Simulation summary

trigonal ZrNb$_{5}$ (space group P$\bar{3}$m1)
functional: r2SCAN+rVV10
magnetization M: 0.00 μB/atom

orthorhombic Al$_{6}$(C$_{3}$H$_{8}$N$_{6}$)F$_{20}$·2H$_{2}$O (space group Fmm2)
functional: r2SCAN+rVV10
magnetization M: 0.00 μB/atom

RbYTe2 (space group P63/mmc)
functional: r²SCAN
magnetization M: 0.00 μB/atom

tetragonal CsMg$_{5}$Ge$_{2}$Sb (space group P4$_{2}$/mnm)
functional: HSE
magnetization M: 0.00 μB/atom